Calculated properties

According to DFT-HSE06, Al₂MoTi₃ [P4/mmm] (under an applied pressure of 6 GPa) (remark: doubtful: the run may have ended in a false, metastable or unconverged electronic or spin state) has a density of states N(E) averaged over approximately E_F ± 0.2 eV of 0.336 states/eV per atom.

At the DFT (LDA) level, GeMoSi₃W [P4mm] (biaxially strained by +0.75% in the (001) plane) shows a density of states N(E) averaged over approximately E_F ± 0.2 eV of 0.112 states/eV per atom.

According to WC, Sb2GaP2As [Imm2] (on the lattice of In2GaP2As) has a density of states N(E) averaged over approximately E_F ± 0.2 eV of 0.471 states/eV per atom.

According to DFT-HSE06, BaCu₂GeSn [I4mm] (biaxially strained by -1.2% in the (001) plane) has a density of states N(E) averaged over approximately E_F ± 0.2 eV of 0.315 states/eV per atom, a total energy per atom referenced to zero strain of 1.987 meV atom⁻¹ and an average in-plane stress (tensile positive) of -1.285 GPa.

According to DFT-PBEsol, Ba2Pt4CuGe3 [P-4m2] has a density of states N(E) averaged over approximately E_F ± 0.2 eV of 0.584 states/eV per atom.

At the DFT-r2SCAN level, CMo₂NTi₂ [Imm2] (-4.5% biaxial strain parallel to (100), zero out-of-plane strain) shows a density of states N(E) averaged over approximately E_F ± 0.2 eV of 0.788 states/eV per atom, a total energy per atom referenced to zero strain of 76.31 meV atom⁻¹ and an average in-plane stress (tensile positive) of -23.20 GPa.

At the DFT-PBEsol level, α-molybdenum monoboride (uniaxially strained by +1% along [001]) shows a density of states N(E) averaged over approximately E_F ± 0.2 eV of 0.331 states/eV per atom, a total energy per atom referenced to zero strain of 1.473 meV atom⁻¹ and a σ (uniaxial, tension positive) of 4.738 GPa.

At the DFT-PBEsol level, NiPtCuAl5 [P4mm] shows a density of states N(E) averaged over approximately E_F ± 0.2 eV of 0.349 states/eV per atom.

According to MGGAC, HfSi₄TiZr₄ [P4/m] (biaxially strained by -1% in the (001) plane) has a density of states N(E) averaged over approximately E_F ± 0.2 eV of 0.791 states/eV per atom.

According to DFT-r2SCAN, CoNi4Cu3 [Cmm2] has a density of states N(E) averaged over approximately E_F ± 0.2 eV of 0.957 states/eV per atom, a spin polarization near the Fermi level of -68.02 % and a largest single-site spin moment (m_max) of 1.969 μ_B.

According to rVV10, NPtTi₂V [P4/mmm] has a density of states N(E) averaged over approximately E_F ± 0.2 eV of 0.762 states/eV per atom.

According to vdW-DF-cx, HfNbS₃Te [P3m1] (remark: doubtful) has a density of states N(E) averaged over approximately E_F ± 0.2 eV of 0.552 states/eV per atom.

At the DFT-PBEsol level, Ga₂Ti [Cmmm] (using the TiAl₂ cell parameters) shows a density of states N(E) averaged over approximately E_F ± 0.2 eV of 0.405 states/eV per atom.

At the DFT-PBEsol level, Au₂Cd₃Sc₂ [R3̄m] (biaxially strained by -1.2% in the (0001) plane) shows a density of states N(E) averaged over approximately E_F ± 0.2 eV of 0.431 states/eV per atom, a total energy per atom referenced to zero strain of 3.828 meV atom⁻¹ and an average in-plane stress (tensile positive) of -2.448 GPa.

According to AM05, C₅Si₂Ti₂V [P3m1] (using the NbTi₂Si₂C₅ cell parameters) has a density of states N(E) averaged over approximately E_F ± 0.2 eV of 0.539 states/eV per atom, a spin polarization near the Fermi level of 20.65 % and a largest single-site spin moment (m_max) of 0.290 μ_B.

At the DFT-PBEsol level, Al₃CoSi₂Y₃ [P6̄2m] shows a density of states N(E) averaged over approximately E_F ± 0.2 eV of 0.273 states/eV per atom.

At the rVV10 level, CrV₈ [I4/mmm] (using the Ti₈Cr cell parameters) shows a density of states N(E) averaged over approximately E_F ± 0.2 eV of 2.121 states/eV per atom.

At the DFT-r2SCAN level, Al₂Hg₂Y [I4/mmm] shows a density of states N(E) averaged over approximately E_F ± 0.2 eV of 0.223 states/eV per atom.

At the MS2 level, ScHf3C2Te2 [P3m1] shows a density of states N(E) averaged over approximately E_F ± 0.2 eV of 0.304 states/eV per atom.

According to DFT-r2SCAN, Ta5Nb4 [I4/mmm] (+1.5% uniaxial strain along [001]) has a density of states N(E) averaged over approximately E_F ± 0.2 eV of 1.344 states/eV per atom, a total energy per atom referenced to zero strain of 2.037 meV atom⁻¹ and a σ (uniaxial, tension positive) of 2.466 GPa.

According to r2SCAN+rVV10, Al₄Ni₂PtW [R3m] (uniaxially strained by +2.25% along [112̄0]) has a density of states N(E) averaged over approximately E_F ± 0.2 eV of 0.525 states/eV per atom, a total energy per atom referenced to zero strain of 3.511 meV atom⁻¹ and a σ (uniaxial, tension positive) of 3.845 GPa.

According to OFR2, B₂Hf₃ [P4/mbm] has a density of states N(E) averaged over approximately E_F ± 0.2 eV of 0.941 states/eV per atom.

At the DFT-PBEsol level, AgO₂Sm [R3̄m] shows a density of states N(E) averaged over approximately E_F ± 0.2 eV of 1.531 states/eV per atom, a mean Fermi speed of 0.556 10⁵ m/s, a spin polarization near the Fermi level of 100 % and a largest single-site spin moment (m_max) of 5.048 μ_B.

At the SCAN level, CoGaRuZr [F4̄3m] shows a density of states N(E) averaged over approximately E_F ± 0.2 eV of 0.089 states/eV per atom.